Calculated properties

When HfSnS3Se [Cm] (-0.8% uniaxial strain along [010]) is calculated with v2-sregTM, the D(E) averaged from about 0.2 eV below to about 0.2 eV above E$_F$ is 0.079 states/eV per atom.
When SmCuO3 [Pm-3m] is calculated with PBEsol+SOC, the D(E) averaged from about 0.2 eV below to about 0.2 eV above E$_F$ is 1.528 states/eV per atom, the largest single-site spin moment (m$_{max}$) is 5.065 μ_B and the magnitude of the largest atomic orbital magnetic moment is 1.766 μ_B.
When AgCu$_3$V$_6$ [#38] (+2% (100) biaxial strain) is calculated with DFT-PBEsol, the D(E) averaged from about 0.2 eV below to about 0.2 eV above E$_F$ is 0.840 states/eV per atom, the E$_{strain}$ is 9.770 meV atom⁻¹ and the average in-plane stress (tensile positive) is 5.702 GPa.
We ran DFT-PBEsol on CuFeZr$_3$ [#69] and found that its D(E) averaged from about 0.2 eV below to about 0.2 eV above E$_F$ is 1.024 states/eV per atom.
We ran DFT (LDA) on Zr4Cr2IrRh [P4/mmm] and found that its D(E) averaged from about 0.2 eV below to about 0.2 eV above E$_F$ is 0.851 states/eV per atom, its spin polarization around the Fermi energy is -30.80 % and its largest single-site spin moment (m$_{max}$) is 0.924 μ_B.
When Ge$_3$Sn$_4$ [#164] is calculated with TM (remark: doubtful: the average over energy may be far from the value at the Fermi level itself, and can even change the other way), the D(E) averaged from about 0.2 eV below to about 0.2 eV above E$_F$ is 0.504 states/eV per atom.
When InNiLa$_2$Mg [#123] (applied [110]–[001] shear of +3%) is calculated with DFT (r2SCAN), the D(E) averaged from about 0.2 eV below to about 0.2 eV above E$_F$ is 0.776 states/eV per atom, the E$_{strain}$ is 1.864 meV atom⁻¹ and the shear stress σ$_s$ is 0.701 GPa.
When V7Fe [I4/mmm] is calculated with LDA (VWN), the D(E) averaged from about 0.2 eV below to about 0.2 eV above E$_F$ is 1.117 states/eV per atom.
We ran DFT (r2SCAN) on Ta$_4$HfC$_3$N [#8] (+0.5% [100] uniaxial strain) and found that its D(E) averaged from about 0.2 eV below to about 0.2 eV above E$_F$ is 0.414 states/eV per atom, its E$_{strain}$ is 0.355 meV atom⁻¹ and its tension-positive uniaxial stress is 1.830 GPa.
When Si$_2$Ge [#194] is calculated with LAK, the D(E) averaged from about 0.2 eV below to about 0.2 eV above E$_F$ is 0.437 states/eV per atom.
We ran TASK on LaNiSn2 [Cmcm] and found that its D(E) averaged from about 0.2 eV below to about 0.2 eV above E$_F$ is 0.401 states/eV per atom.
When VCrPt6 [P4/mmm] is calculated with DFT-PBEsol, the D(E) averaged from about 0.2 eV below to about 0.2 eV above E$_F$ is 0.949 states/eV per atom, the spin polarization around the Fermi energy is 55.04 %, the G$_{Hill}$ is 121.3 GPa, the Young's modulus (Voigt–Reuss–Hill average) is 316.4 GPa, the C$_{11}$ is 450.6 GPa and the C$_{12}$ is 148.9 GPa.
We ran DFT-PBEsol on MoV$_2$Ge$_2$ [#127] and found that its D(E) averaged from about 0.2 eV below to about 0.2 eV above E$_F$ is 0.944 states/eV per atom.
When Mg4Rh2PtAu [R-3m] (-1% biaxial strain in the (0001) plane) is calculated with DFT (r2SCAN), the D(E) averaged from about 0.2 eV below to about 0.2 eV above E$_F$ is 0.150 states/eV per atom, the E$_{strain}$ is 2.716 meV atom⁻¹ and the average in-plane stress (tensile positive) is -2.844 GPa.
When NiRh$_2$ [#164] is calculated with MGGAC, the D(E) averaged from about 0.2 eV below to about 0.2 eV above E$_F$ is 0.912 states/eV per atom, the ⟨v$_F$⟩ is 4.630 10⁵ m/s, the spin polarization around the Fermi energy is 20.56 % and the largest single-site spin moment (m$_{max}$) is 0.984 μ_B.
We ran rVV10 on Tl$_4$SSe [#12] (-2.4% (010) biaxial strain) and found that its D(E) averaged from about 0.2 eV below to about 0.2 eV above E$_F$ is 0.064 states/eV per atom, its E$_{strain}$ is 4.850 meV atom⁻¹ and its average in-plane stress (tensile positive) is -1.052 GPa.
We ran hybrid DFT (HSE06) on PbY$_2$Si [#38] (in the unit cell of Y$_2$SiGe) and found that its D(E) averaged from about 0.2 eV below to about 0.2 eV above E$_F$ is 0.339 states/eV per atom and its ⟨v$_F$⟩ is 6.599 10⁵ m/s.
When HfTi$_3$C$_4$ [#65] is calculated with rSCAN, the D(E) averaged from about 0.2 eV below to about 0.2 eV above E$_F$ is 0.131 states/eV per atom.
We ran DFT-PBEsol on Mg$_3$Au$_4$Mn [#139] (+2.25% biaxial strain in (001), no Poisson relaxation) and found that its D(E) averaged from about 0.2 eV below to about 0.2 eV above E$_F$ is 0.351 states/eV per atom, its spin polarization around the Fermi energy is -15.00 %, its largest single-site spin moment (m$_{max}$) is 3.880 μ_B and its average in-plane stress (tensile positive) is 4.345 GPa.
When Y4InS3 [I4/mmm] is calculated with WC, the D(E) averaged from about 0.2 eV below to about 0.2 eV above E$_F$ is 0.285 states/eV per atom.
When Al$_5$Rh [#123] is calculated with DFT-PBEsol, the D(E) averaged from about 0.2 eV below to about 0.2 eV above E$_F$ is 0.357 states/eV per atom.
When Mg$_5$Ca$_2$Si$_3$ [#99] (in the unit cell of Sr$_2$Mg$_5$Si$_3$) is calculated with DFT-PBEsol, the D(E) averaged from about 0.2 eV below to about 0.2 eV above E$_F$ is 0.289 states/eV per atom.
We ran GAM on Al$_3$Co$_4$Ti [#139] (pressure: 9 GPa) and found that its D(E) averaged from about 0.2 eV below to about 0.2 eV above E$_F$ is 0.556 states/eV per atom, its spin polarization around the Fermi energy is 61.79 % and its largest single-site spin moment (m$_{max}$) is 0.393 μ_B.
When MgAuNb [#194] is calculated with HISS, the D(E) averaged from about 0.2 eV below to about 0.2 eV above E$_F$ is 0.434 states/eV per atom.